Formula	System	Method	Remark	Result
zinc-blende Si0.5Ge0.5	Ga-O pair (Ga(Si)–O(i)), an ordered alloy, charge -1, atom: Ga with 4 Ge at 2.39 to 2.42 Å, part of the defect	PBEsol ΔSCF on r²SCAN geometries	such values missed their lab check, which had only other elements; one k-point can split like atoms by about 0.3 eV	Ga 2p binding energy minus that of gallium substituting for silicon in charge state -1 0.03 eV
SiO2 on (1-100) GaN	Ga atom (bonded to 1 O at 1.81 Å and 3 N at 1.85 to 2.00 Å; 1.8 Å from the defect's centre; 0.8 Å into the GaN from the interface) at an N dangling bond (backed by three Ga) (charge -1; 0.8 Å into the GaN from the interface) in a stack	HSE06 ΔSCF	atoms' shifts narrowly missed their lab check; one small model of the interface	Ga 2p XPS peak shift towards higher binding energy from the mean peak position inside defect-free GaN -1.10 eV
amorphous 1:1:4 indium-gallium-zinc oxide	nearest metal to an H on metal at an O vacancy holding two H (charge 0)	HSE06 ΔSCF on r²SCAN geometries	not checked against measurements; a learned potential made the glass; some sites include a lasting rearrangement of the glass	avg. ΔBE(Ga 2p) (4 Ga sites, vs. mean Ga BE of the defect-free film) 0.20 eV; Ga 2p XPS binding-energy shift from the element's average in the defect-free film (lowest of 4 sites occupied by Ga) -0.14 eV; Ga 2p core-level shift (CLS) from the mean Ga 2p BE of the defect-free film, maximum across the 4 sites that are Ga 0.50 eV; 1-sigma scatter of the Ga 2p core-electron binding energy shift (ΔCEBE) across 4 sites where the atom concerned is gallium 0.28 eV; avg. ΔBE(Zn 2p) (7 Zn sites, vs. mean Zn BE of the defect-free film) 0.22 eV; Zn 2p XPS binding-energy shift from the element's average in the defect-free film (lowest of 7 sites occupied by Zn) -0.21 eV
amorphous 2:1:1 indium-gallium-zinc oxide	Ga atom (with a share of the trapped electrons; neighbours O at 1.88, 1.91 and 2.06 Å; nearest metal In at 2.65 Å; 1.59 Å from the defect) at an O vacancy with one H 2.9 Å away (charge -1; as H on metal; the missing O was bonded to 2 In, 1 Ga and 1 Zn; the metals nearest to the vacant site are Ga at 1.6 Å, In at 1.9 Å, Zn at 2.3 Å, In at 2.3 Å and Zn at 3.0 Å)	HSE06 ΔSCF on r²SCAN geometries	not checked against measurements; a learned potential made the glass; it may ionize in a larger cell; metals trap two of the electrons, and in HSE06 such forms are almost never as stable as charge +1; without the cell's charged background, about 0.2 eV higher per unit of positive charge	Ga 2p chemical shift in binding energy, referenced to the average of all Ga sites in the defect-free film -0.43 eV
commensurately strained Al0.25Ga0.75N on (0001) GaN	Ga atom (bonded to 3 N at 1.94 Å; 2.0 Å from the defect's centre; 1.0 Å into the Al0.25Ga0.75N from the interface at the N face (000-1) of GaN) at an N vacancy (charge +1; 1.6 Å into the Al0.25Ga0.75N from the interface at the N face (000-1) of GaN) in a stack	HSE06 ΔSCF	atoms' shifts narrowly missed their lab check; one small model of the interface; the alloy is an ordered stand-in	ΔBE (Ga 2p, same atom, with defect minus without) 0.57 eV
Al2SiO5 on (0001) GaN	Ga atom (bonded to 1 H at 1.78 Å and 4 N at 1.97 to 2.02 Å; bonded to the added H; 4.2 Å into the GaN from the interface at the N face (000-1) of GaN) at interstitial H (charge -1; 4.9 Å into the GaN from the interface at the N face (000-1) of GaN) in a stack	r²SCAN ΔSCF on HSE06 geometries	atoms' shifts narrowly missed their lab check; one small model of the interface	Ga 2p XPS peak shift towards higher binding energy from the mean peak position inside defect-free GaN -0.67 eV
amorphous In-Ga-Zn oxide (In:Ga:Zn = 1:3:2)	Ga atom (with a share of the trapped electrons; neighbours O at 1.84, 1.95 and 2.05 Å; nearest metal Zn at 2.45 Å; 1.38 Å from the defect) at an O vacancy (charge 0; the missing O was bonded to 1 Ga and 3 Zn; nearest metals Zn at 1.2 Å, Ga at 1.4 Å, Zn at 3.0 Å, Zn at 3.2 Å and Ga at 3.2 Å)	HSE06 ΔSCF on r²SCAN geometries	not checked against measurements; a learned potential made the glass; includes a lasting rearrangement of the glass	Ga 2p chemical shift in binding energy, referenced to the average of all Ga sites in the defect-free film -0.70 eV
amorphous In-Ga-O with In:Ga = 1:2	Ga atom (with a share of the trapped electrons; neighbours O at 1.84 and 2.07 Å; nearest metal In at 2.75 Å; 0.8 Å from the defect) at an O vacancy with one H 2.7 Å away (charge -1; as H on metal; the missing O was bonded to 1 In and 2 Ga; the metals nearest to the vacant site are Ga at 0.8 Å, In at 2.3 Å, Ga at 2.8 Å, Ga at 3.2 Å and Ga at 3.5 Å)	HSE06 ΔSCF on r²SCAN geometries	not checked against measurements; a learned potential made the glass; metals trap two of the electrons, and in HSE06 such forms are almost never as stable as charge +1; without the cell's charged background, about 0.2 eV higher per unit of positive charge	Ga 2p chemical shift in binding energy, referenced to the average of all Ga sites in the defect-free film -0.27 eV
a-InGaZnO4 (cooling rate 270 K/ps)	Ga atom (neighbours O at 1.88, 1.88, 1.92 and 2.05 Å; H at 1.68 Å; nearest metal Zn at 3.12 Å; 1.68 Å from the defect) at an O vacancy with one H 2.3 Å away (charge -1; as H on metal; the missing O was bonded to 2 In and 2 Zn; the metals nearest to the vacant site are Zn at 1.6 Å, In at 1.8 Å, Zn at 1.9 Å, In at 2.3 Å and Ga at 3.4 Å)	r²SCAN ΔSCF	not checked against measurements; a learned potential made the glass; it may ionize in a larger cell; metals trap two of the electrons, and in HSE06 such forms are almost never as stable as charge +1; without the cell's charged background, about 0.2 eV higher per unit of positive charge	Ga 2p chemical shift in binding energy, referenced to the average of all Ga sites in the defect-free film -0.37 eV
amorphous Ga-Zn-O with Ga:Zn = 5:1	Ga atom (neighbours O at 1.79, 1.81, 1.84 and 1.88 Å; nearest metal Ga at 2.71 Å), pristine structure from quench run 8	HSE06 ΔSCF on r²SCAN geometries	not checked against measurements; a learned potential made the glass	Ga 2p chemical shift in binding energy, referenced to the average of all Ga sites in the defect-free film -0.38 eV
amorphous 2:3:1 indium-gallium-zinc oxide	Ga atom (with a share of the trapped electrons; neighbours O at 1.86, 1.87 and 1.93 Å; nearest metal Ga at 2.47 Å; 1.64 Å from the defect) at an O vacancy holding one H (charge -1; as H on metal; the missing O was bonded to 1 In, 2 Ga and 1 Zn; nearest metals Ga at 1.6 Å, Ga at 1.8 Å, Zn at 2.5 Å, In at 2.8 Å and Ga at 3.3 Å)	LAK ΔSCF on r²SCAN geometries	not checked against measurements; a learned potential made the glass; metals trap two of the electrons, and in HSE06 such forms are almost never as stable as charge +1; without the cell's charged background, about 0.2 eV higher per unit of positive charge	Ga 2p chemical shift in binding energy, referenced to the average of all Ga sites in the defect-free film -0.25 eV
amorphous In-Ga-O with In:Ga = 1:5	Ga atom (neighbours O at 1.94, 1.94, 1.97, 2.00 and 2.26 Å; H at 1.65 Å; nearest metal Ga at 2.89 Å; 1.65 Å from the defect) at interstitial H (charge -1; as H on metal; nearest metals Ga at 1.6 Å, Ga at 1.7 Å, Ga at 2.7 Å, Ga at 3.1 Å and Ga at 3.1 Å)	HSE06 ΔSCF on r²SCAN geometries	not checked against measurements; a learned potential made the glass; usually not the lowest form at this charge; without the cell's charged background, about 0.2 eV higher per unit of positive charge	Ga 2p chemical shift in binding energy, referenced to the average of all Ga sites in the defect-free film -0.43 eV
Ga2O3 in the amorphous state	Ga atom (with a share of the trapped electrons; neighbours O at 1.88, 1.94 and 1.94 Å; nearest metal Ga at 2.41 Å; 3.41 Å from the defect) at interstitial H (charge -1; as a hydroxyl; nearest metals Ga at 2.4 Å, Ga at 2.5 Å, Ga at 2.7 Å, Ga at 3.3 Å and Ga at 3.3 Å)	r²SCAN ΔSCF	not checked against measurements; a learned potential made the glass; metals trap two of the electrons; includes a lasting rearrangement of the glass; without the cell's charged background, about 0.2 eV higher per unit of positive charge	Ga 2p chemical shift in binding energy, referenced to the average of all Ga sites in the defect-free film -0.73 eV
amorphous In-Ga-Zn oxide (In:Ga:Zn = 3:1:1)	Ga atom (neighbours O at 1.83, 1.88 and 1.88 Å; H at 1.63 Å; nearest metal Ga at 3.14 Å; 1.63 Å from the defect) at an O vacancy holding two H (charge 0; as two H on metals; the missing O was bonded to 2 In and 1 Ga; nearest metals In at 1.8 Å, Ga at 2.0 Å, In at 2.9 Å, Zn at 3.1 Å and In at 3.3 Å)	r²SCAN ΔSCF	not checked against measurements; a learned potential made the glass; includes a lasting rearrangement of the glass	Ga 2p chemical shift in binding energy, referenced to the average of all Ga sites in the defect-free film 0.40 eV
amorphous 2:1:2 indium-gallium-zinc oxide	Ga atom (with a share of the trapped electrons; neighbours O at 1.88, 1.89 and 1.95 Å; nearest metal Zn at 2.46 Å; 1.91 Å from the defect) at an O vacancy (charge 0; the missing O was bonded to 1 Ga and 3 Zn; nearest metals Zn at 1.2 Å, Ga at 1.9 Å, Zn at 2.3 Å, Zn at 2.6 Å and Zn at 3.6 Å)	r²SCAN ΔSCF	not checked against measurements; a learned potential made the glass	Ga 2p chemical shift in binding energy, referenced to the average of all Ga sites in the defect-free film -0.74 eV
amorphous In-Ga-O with In:Ga = 3:1	Ga atom (neighbours O at 1.86, 1.88, 1.90, 2.00 and 2.15 Å; nearest metal Ga at 2.96 Å; 2.19 Å from the defect) at an O vacancy (charge +2; the missing O was bonded to 3 In and 1 Ga; nearest metals In at 2.0 Å, In at 2.0 Å, Ga at 2.2 Å, In at 2.6 Å and Ga at 3.7 Å)	HSE06 ΔSCF on r²SCAN geometries	not checked against measurements; a learned potential made the glass; without the cell's charged background, about 0.2 eV higher per unit of positive charge	Ga 2p chemical shift in binding energy, referenced to the average of all Ga sites in the defect-free film 0.08 eV